According to RPBE ΔSCF on r²SCAN+rVV10 geometries, a surface Si atom (bonded to 4 Ni, and to O of the adsorbate; level with the adsorbate-free surface's top heavy atom) beside intact adsorbed O2 on pristine NiSi(010) in the Pnma setting with b as the smallest lattice parameter (surface coverage 0.89 nm⁻²) (remark: its lab check passed, but had no case like this; the thin slab distorts; the surface is metastable, as it has a lower form; at best metastable, as a reacted form is lower) has a Si 2p3/2 core-electron binding energy (CEBE) from EF on a scale anchored to one measured line of 99.68 eV and a Si 2p3/2 BE shift from the substrate signal of 0.00 eV. According to r²SCAN on PBEsol geometries, randomly placed Ta vacancies in tantalum nitride in Fm3̄m (c = 12.0/100 per lattice site, or 24% relative to Ta sites only) (remark: the perfect host distorts too) has an electronic density of states at the Fermi energy, N(EF) of 0.18 states/(eV atom). According to HSE, Cr substituting for In in indium gallium zinc oxide in R3m (remark: this charge state isn't settled) has a shortest Cr–O bond length, q = +1 of 1.92 Å, a distance of the Cr atom from the lattice site, charge +1 of 0.00 Å, a shortest Cr–O bond length, q = 0 of 2.04 Å and a distance of the Cr atom from the lattice site, charge 0 of 0.01 Å. According to r²SCAN-D4//ωB97X-D3(BJ), the gas-phase dissociative ionization e⁻ + YEtCl2 → YEtCl + Cl⁺ + 2 e⁻ (remark: not checked against measurements) has a thermochemical threshold Eth(0 K) of 18.56 eV. At the r²SCAN+rVV10 level, sphalerite-structure Al₀.₆₇Sc₀.₃₃N:La (2.08 at.% of cations) (no applied stress, one SQS realization with cell contents Al₃₁Sc₁₆LaN₄₈) (remark: not checked against measurements) shows an energy referenced to the wurtzite polymorph of 114.0 meV per formula unit. According to DD-RSH-CAM, Fe on Si's site in 3C-SiC in F-43m (remark: this method missed its lab check on levels) has a PL FWHM (300 K, electron capture, initial charge 0) of 0.37 eV. At the transition-state theory on HSE06-D3(BJ)//r²SCAN+rVV10 level, the reaction O-H* + MoOCl4 → O-MoOCl3* + HCl at a full inhibitor layer of butylphosphonic acid (bound by BuPO3H2 + OH* → PC4H10O3* + H2O; 3.4 per nm²), less one molecule per cell, on amorphous SiO₂ with 4.1 OH/nm² (at a gas pressure of 10 Pa, in a 1.45 nm² simulation cell) (remark: not checked against measurements; one patch of a glass that a learned potential made; the slab has a lower form; with estimated vibrations) shows a log10 k_fwd (k_fwd in s⁻¹, adsorbed reactant) at 400 °C of -3.9. According to r²SCAN+rVV10, a C atom (bonded to 2 H, N and C) of gaseous (3-aminopropyl)triethoxysilane (APTES) (isolated molecule) has a length of the shortest carbon–hydrogen bond of 1.09 Å, a longest C–H bond of 1.10 Å, a C-N bond distance of 1.47 Å and an internuclear distance of the carbon-carbon bond of 1.52 Å. At the CCSD(T)//ωB97X-D3(BJ) level, the LaCl(NCO)⁻ + Cl dissociation channel of electron attachment to an isolated LaCl₂(NCO) molecule (remark: not checked against measurements) shows a thermochemical threshold Eth(0 K) of 3.73 eV. According to r²SCAN-D4/SMD//B3LYP-D4, the aqueous cleavage of the Si-O bond of Si(C3H7)(OH)2-OSiH3 (a cluster model of a low-k film or a silane's monolayer) by water (3 further explicit waters, in pure water, associative path) (remark: this method missed its lab check; the change with temperature is unreliable) has a per-bond log10 TST rate (rate in s⁻¹) in water alone at T = 80 °C of -3.6 and a per-bond log10 TST rate (rate in s⁻¹) in water alone at T = 160 °C of -2.4. At the GGA-PBEsol level, the Rh vacancy on Si-terminated B20 RhSi(111) (lowest-energy termination, no surface reconstruction) (remark: the same calculation in r2SCAN missed its lab check on pure metals' adatoms; a lower path may exist; this ideal face wouldn't be stable in equilibrium) shows a hopping barrier of 2.33 eV and an activation energy for diffusion (formation + migration), stoichiometric crystal at 300 °C of 4.08 eV. At the ωB97M-V//r²SCAN+rVV10 level, tetrakis(tert-butoxo)hafnium adsorbed on a full inhibitor layer of acetylacetone (enol) (bound by Hacac + NH2* → C5H7O2* + NH3; 3.4 per nm²), less one molecule per cell, on amorphous Si₃N₄ with 4.3×10¹⁴ cm⁻² NH₂ and 4.3×10¹⁴ cm⁻² NH (1.16 nm² periodic slab model) (remark: not checked against measurements; crowded by its periodic images; one patch of a glass that a learned potential made; the slab has a lower form) shows an energy of molecular adsorption, with negative values meaning bound of -1.55 eV. At the transition-state theory on optB88-vdW//r²SCAN+rVV10 level, the reaction [CH2O]* + Hf(NMe2)4 → NMe2* + [CH2O]Hf(NMe2)3* (Hf(NMe2)4 = tetrakis(dimethylamido)hafnium) at a full inhibitor layer of trimethoxy(propyl)silane (bound by Si(nPr)(OMe)3 → SiC5H13O2* + CH2O* + ½ H2; 2.0 per nm²) on bare W(110) (1.48 nm² cell, gas at 10 Pa) (remark: not checked against measurements; an unconfirmed saddle; with estimated vibrations) shows a log10 k_fwd (k_fwd in s⁻¹, adsorbed reactant) at 250 °C of -11.9. According to optB88-vdW//r²SCAN+rVV10, MoO2Cl2 adsorbed on a full inhibitor layer of HCOOH (bound by HCOOH → CHO2* + ½ H2; 5.6 per nm²), less one molecule per cell, on clean TiN(100) (1.78 nm² periodic slab model) (remark: not checked against measurements) has an energy of molecular adsorption, with negative values meaning bound of -1.92 eV. According to r²SCAN-D4//ωB97X-D3(BJ), gaseous GeI (name: iodogermylidyne radical) (remark: not checked against measurements) has an ionisation energy (vertical) of 7.34 eV, an adiabatic ionisation energy of 7.30 eV and an adiabatic EA of 1.59 eV. According to GGA-PBEsol, the Si–vacancy pair moving on the Ti sublattice in hcp titanium (path: the lowest for long-range travel within one plane) (remark: a rival form or path lies close; this method missed its lab check) has a lowest eigenvalue of the saddle-point elastic dipole tensor relative to the orientation-averaged ground state (positive for lattice expansion) of -1.7 eV, an intermediate principal component of the activation elastic dipole, saddle point minus orientation-averaged ground state (positive if it expands the crystal) of -0.8 eV and a maximum eigenvalue of the elastic dipole difference P_saddle − ⟨Pgs⟩, with ⟨ ⟩ the average over orientations (positive = expansive) of 9.1 eV. According to HSE06 + one-dimensional multiphonon theory, Au on Hf's site in monoclinic HfO2 in P21/c (net spin 1 μB at charge 0 and 0 μB at charge -1) (remark: one charge is never the lowest (negative U); the host also self-traps holes; from an extrapolated curve; such values missed their lab check badly, and real capture can be far faster) has a σp(T = 300 K) for direct multiphonon capture of a hole at a defect of charge -1 of 1.2e-14 cm², a σp(T = 150 K) for direct multiphonon capture of a hole at a defect of charge -1 of 2.8e-14 cm², a σp(T = 450 K) for direct multiphonon capture of a hole at a defect of charge -1 of 7.1e-15 cm², a hole trapping coefficient at 300 K via direct multiphonon emission, trap charge state -1 prior to capture of 8.1e-08 cm³/s and a thermal activation energy of σp near 300 K, hole capture by the defect in charge state -1 of -0.03 eV. According to HSE06+D3(BJ)//r²SCAN+rVV10, a 2-atom Ti cluster on bare α-Al2O3(0001) (unreacted with the surface) (remark: the same calculation in r2SCAN+rVV10 missed its lab check) has an energy of the heaped or upright form less the flat-lying form of 2.07 eV. According to HSE06-D3(BJ)//r²SCAN+rVV10, the etch step (*Si)3SiCl + HCl(g) → (*Si)2SiCl2 + *SiH (HCl breaking the Si-Si back bond) on Si(111) with one H bonded to every outermost Si atom (in-plane supercell area: 1.15 nm2) (remark: not checked against measurements) has a ΔE_ads before reaction (negative if bound) of -0.22 eV. According to transition-state theory on rev-vdW-DF2//r²SCAN+rVV10 (no better than guessing on published processes), the initial uptake of pentakis(dimethylamido)tantalum after the inhibitor aniline (100 Pa; a full layer wherever it stays) on clean W(110) vs. SiOCH modelled as methylated a-SiO₂ with 2.8 Si-CH₃/nm² and 1.4 OH/nm² (precursor gas at 10 Pa) (remark: this method missed its lab check on sticking probabilities; first steps on ideal surfaces, not a film's selectivity; one patch of a glass that a learned potential made; the slab may have a lower form; this approach missed its lab check on selectivity; uptake on SiOCH is rough; uptake on W(110) is rough) has a log10 of the relative uptake rate on W(110) versus SiOCH at 150 °C of -7.8, a log10 of the relative uptake rate on W(110) versus SiOCH at 250 °C of -8.2 and a log10 of the relative uptake rate on W(110) versus SiOCH at 350 °C of -8.4. At the harmonic transition-state theory on r²SCAN+rVV10//rev-vdW-DF2 level, the reaction Al(CH3)2ClI* → Al(CH3)2I* + Cl* on Al-terminated Al3Ti(110) (remark: the same calculation in rev-vdW-DF2 missed its lab check on barriers; a lower path, on which other bonds change too, may exist) shows a 200 °C forward rate constant, log10(k/s⁻¹) of 4.7, a 300 °C forward rate constant, log10(k/s⁻¹) of 6.2 and a 400 °C forward rate constant, log10(k/s⁻¹) of 7.2. At the PBE0-D3(BJ)//ωB97X-D3(BJ) level, the AsO₂⁺ + OH⁻ channel in the electron-impact ion-pair dissociation of gas-phase AsO₂(OH) (remark: not checked against measurements) shows a thermochemical threshold Eth(0 K) of 12.19 eV. According to ωB97X-D3(BJ), the reactant complex of the gas-phase abstraction Pt(CH3)2(cod) + CH3 → Pt(CH2)(CH3)(cod) + CH4 (doublet; cod: 1,5-cyclooctadiene) has a scissile C–H bond distance of 1.10 Å, a C–H Mayer BO (bond cleaved in the reaction) of 0.93, a carbon–hydrogen distance for the bond that the reaction forms of 2.77 Å and a MBO(C–H) for the bond formed during the reaction of 0.00. At the scalar-relativistic r²SCAN level, the isolated neutral Ar–Cs diatomic system (pair energy minus the sum of the isolated-atom energies, lowest state found) (remark: not checked against measurements) shows an interaction energy at a separation of 2 Å of 7.998 eV, an interaction energy at a separation of 2.2 Å of 4.279 eV, an interaction energy at a separation of 2.4 Å of 2.241 eV, an interaction energy at a separation of 2.6 Å of 1.150 eV, an interaction energy at a separation of 2.8 Å of 0.580 eV and an interaction energy at a separation of 3 Å of 0.291 eV.